Computed values

DFT (PBEsol) run on SrPtPb (P213) finished: volume per atom = 29.4 Å³/atom
DFT (PBEsol) run on GaSeF (P63mc) finished: volume per atom = 15.8 Å³/atom
DFT (PBEsol) run on In3GaAl2N6 (Pm), ordered Pm structure with 38% unlike-atom pairs finished: volume per atom = 12.9 Å³/atom
DFT (PBEsol) run on In3Ga2As3Sb2 (I-4m2), uniaxially strained by -1.6% along [100] finished: volume per atom = 28.2 Å³/atom